Task: estimate the OFR2 result for Cu2SnGeO6 (space group Pmm2) (-0.5% biaxial strain in the (001) plane).
Answer: electronic density of states near the Fermi level (within about 0.2 eV) 0.463 states/eV per atom